First-principles data

* gaseous Se(OiPr)2, name: diisopropoxoselenium: G0W0@ωB97X-D3(BJ)//ωB97X-D3(BJ) (remark: not checked against measurements) binding energy of occupied level 17, counted from the highest, with levels of like energy grouped 21.6 eV, binding energy of occupied level 18, counted from the highest, with levels of like energy grouped 22.5 eV, binding energy of occupied level 19, counted from the highest, with levels of like energy grouped 24.6 eV, binding energy of occupied level 20, counted from the highest, with levels of like energy grouped 25.0 eV, binding energy of occupied level 21, counted from the highest, with levels of like energy grouped 30.7 eV, binding energy of occupied level 22, counted from the highest, with levels of like energy grouped 31.5 eV